Simulation summary

Task: estimate the DFT (r2SCAN) result for an In atom (bonded to 5 O; 3.45 Å from the defect) at an O vacancy (charge 0; the missing O was bonded to 2 Ga and 1 Zn; nearest metals Ga at 1.4 Å, Ga at 1.5 Å, Zn at 2.8 Å, In at 2.9 Å and In at 3.4 Å) in non-crystalline InGaZnO$_4$ (remark: such values missed their lab check, which had only other elements; a learned potential made the glass; includes a lasting rearrangement of the glass).
Answer: quadrupole coupling C_Q of ¹¹⁵In -131 MHz and field-gradient asymmetry η 0.55

Q: What does HSE06 on r²SCAN geometries give for an In atom (bonded to 6 O at 2.13 to 2.25 Å) in amorphous InZnO_x (In/Zn = 1/3) (melt-quench model no. 1, without defects) (remark: such values missed their lab check, which had only other elements; a learned potential made the glass)?
A: The quadrupole coupling C_Q of ¹¹⁵In is 66 MHz.

Task: estimate the DFT (r2SCAN) result for an In atom (with a share of the trapped electrons; neighbours O at 2.15, 2.19, 2.27 and 2.31 Å; nearest metal In at 2.78 Å; 1.77 Å from the defect) at an O vacancy holding one H (charge -1; as H on metal; the missing O was bonded to 3 In; nearest metals In at 1.8 Å, In at 2.0 Å, In at 2.5 Å, Zn at 2.6 Å and In at 3.6 Å) in amorphous In-Ga-Zn-O (In:Ga:Zn = 3:1:1) (remark: such values missed their lab check, which had only other elements; a learned potential made the glass; metals trap two of the electrons, and in HSE06 such forms are almost never as stable as charge +1).
Answer: quadrupole coupling C_Q of ¹¹⁵In -208 MHz and field-gradient asymmetry η 0.62

Q: What does LAK on r²SCAN geometries give for an In atom (bonded to 5 O and 1 H; to 6 O without the defect; 1.94 Å from the defect) at an O vacancy holding two H (charge +2; as one H on metal and a hydroxyl; the missing O was bonded to 3 In; nearest metals In at 1.9 Å, In at 2.1 Å, In at 2.3 Å, In at 3.1 Å and Ga at 3.3 Å) in amorphous In-Ga-Zn-O (In:Ga:Zn = 2:1:1) (remark: such values missed their lab check, which had only other elements; a learned potential made the glass)?
A: The quadrupole coupling C_Q of ¹¹⁵In is 81 MHz.

Q: What does HSE06 on r²SCAN geometries give for an In atom (bonded to 6 O; 3.03 Å from the defect) at interstitial H (charge +1; as a hydroxyl; nearest metals Zn at 2.2 Å, Ga at 2.5 Å, Ga at 2.8 Å, Zn at 2.8 Å and In at 3.0 Å) in amorphous In-Ga-Zn oxide (In:Ga:Zn = 3:1:2) (remark: such values missed their lab check, which had only other elements; a learned potential made the glass)?
A: The quadrupole coupling C_Q of ¹¹⁵In is -301 MHz.

Q: What does r²SCAN with semicore states give for an In atom (bonded to 6 O at 2.10 to 2.26 Å) in amorphous InZnO_x (In/Zn = 1/2) (melt-quench model no. 1, without defects) (remark: such values missed their lab check, which had only other elements; a learned potential made the glass)?
A: The quadrupole coupling C_Q of ¹¹⁵In is -179 MHz.

Task: estimate the LAK on r²SCAN geometries result for an In atom (bonded to 5 O at 2.08 to 2.21 Å) (the 2nd highest in coupling of 3 such) in non-crystalline In$_2$O$_3$ (melt-quench model no. 1, without defects) (remark: such values missed their lab check, which had only other elements; a learned potential made the glass).
Answer: quadrupole coupling C_Q of ¹¹⁵In 149 MHz